crystal & symmetry & case & functional & remark & result \\
\hline
YSnVS5 & P21/m & - & PET-OMat, harmonic, on a structure that the potential relaxed and DFT didn't & - & lowest Γ-point optical phonon frequency from a machine-learned potential (negative if imaginary) -52 1/cm; maximum phonon frequency at Γ from a machine-learned interatomic potential (no NAC) 369 1/cm; lowest vibrational wavenumber among modes that double the unit cell (machine-learned force field, negative when imaginary) -54 1/cm; most negative phonon frequency (MLIP, 0 if no imaginary modes) -54 1/cm; upper limit of the phonon spectrum predicted by an ML potential 369 1/cm \\
CuZnV2O6 & P-1 & - & r²SCAN+U & - & theoretical density 5.09 g/cm^3; E$_{hull}$ (compound itself excluded from the hull) 25 meV per atom \\
monoclinic H1 Mn1 N3 V5 & Cm, #8 & - & r²SCAN & - & magnetic moment per atom 0.00 μ_B/atom \\
Hf2SiO6 & P312 & - & r²SCAN & - & ΔE$_{f}$ -3.33 eV per atom \\
tetragonal Cu2 Ga1 In1 S4 & I$\bar{4}$2m, #121 & - & AFQMC on cohesion (against r²SCAN) & - & AFQMC correction to the cohesive energy 0.05 eV per atom \\
monoclinic C1 O4 Tl4 & Pc, #7 & - & r²SCAN+rVV10 & - & V/N 19.8 Å^3/atom \\
AgHg2InTe4 & I-42m & (102) surface & r²SCAN+rVV10 & - & surface energy 0.34 J m-2 \\
tetragonal Cu8 F32 K5 Tb1 & P422, #89 & - & HSE & - & theoretical density 3.39 g/cm^3; E$_{hull}$ (compound itself excluded from the hull) 33 meV per atom \\
trigonal Mn1 Ru2 Si2 Ti1 & P$\bar{3}$m1, #164 & - & GGA-PBEsol & - & theoretical density 8.10 g/cm^3; E$_{hull}$ (compound itself excluded from the hull) 61 meV per atom; N(E$_{F}$) 0.50 per eV per atom \\
Mn8Si & R-3 & - & r²SCAN & - & V/N 14.4 Å^3/atom \\
K2Na2Li2Co2O5 & P42/mnm & - & r²SCAN+U & - & V/N 13.8 Å^3/atom \\
cubic Mn1 Te4 Y2 & Fd$\bar{3}$m, #227 & - & the learned potential PET-OMATPES, at its own relaxed structure and not DFT's & - & volume after relaxation with a machine learning potential 34.58 Å^3/atom; MLFF-predicted E$_{form}$ after MLFF relaxation -1.411 eV per atom; formation energy with respect to competing phases, with relaxations and energies from the same ML interatomic potential -1 meV per atom \\
rhombohedral Co1 Fe3 Sc2 & R$\bar{3}$m, #166 & - & r²SCAN & - & ΔE$_{f}$ -0.25 eV per atom \\
rhombohedral Co1 Mn1 O3 & R$\bar{3}$, #148 & - & r²SCAN+U & - & calculated direct gap E$_{g}$^dir 1.54 eV \\
monoclinic F2 Li2 O4 P1 V1 & P2$_{1}$/m, #11 & - & r²SCAN+U & the magnetic order is undecided & magnetic moment per atom 0.20 μ_B/atom \\
tetragonal Pd5 V1 & P4/mmm, #123 & - & r²SCAN & - & shear modulus of elasticity 67 GPa; Young's modulus (Y) 179 GPa \\